Ca₂Ti₂SO₅ (No. 42) by HSE06 (remark: doubtful: the cell and its end members may not have kept one structure) → E_mix (ref. CaTiO₃ and CaTiS₃, both I4/mcm) -6.180 meV atom⁻¹
Ca2Ti2S3O3 (Fmm2) by BEEF-vdW (remark: doubtful: it includes the strain energy of another functional's geometry) → E_mix (ref. CaTiO₃ and CaTiS₃, both I4/mcm) 18.55 meV atom⁻¹